formula; symmetry; system; method; remark; result
orthorhombic SnSeCNF; Pnma; -; rev-vdW-DF2; -; formation enthalpy -0.55 eV/atom
(100)-oriented orthorhombic ordered Cd0.5Zn0.5O surface; Pna21; 14.7 Å thick film; HISS; -; computed electronic band gap 2.43 eV
monoclinic In5NP2As2; Cm; -; r²SCAN; -; average volume per atom 24.3 Å3/atom
(001)-oriented monoclinic CoPd2 surface; C2/m; 5.9 Å thick film; HSE03; doubtful: the cells may be in different spin or electronic states, so their differences needn't come from the stated change; net spin moment 0.94 μ_B/atom
(100)-oriented tetragonal LaRuIrGa2 surface; I-4m2; 4.4 Å thick film; PBEsol; -; density of electronic states g(E) within roughly 0.2 eV on either side of the Fermi level 0.750 states/eV per atom
rhombohedral TiZrTaSe6; R3; free-standing 2D crystal, thickness of 2 layers; vdW-DF-cx; -; vacuum work function 5.15 eV
(101)-oriented tetragonal Ta5Nb2 surface; I4/mmm; 9.7 Å thick film; v2-sregTM; -; density of electronic states g(E) within roughly 0.2 eV on either side of the Fermi level 1.069 states/eV per atom
AlIn2GaP3Sb; Pm; -; r²SCAN; -; "longitudinal wave velocity of the polycrystalline aggregate 5.142 km s⁻¹; transverse acoustic velocity vT in polycrystalline form 2.897 km s⁻¹; θD from the mean sound velocity 327.8 K"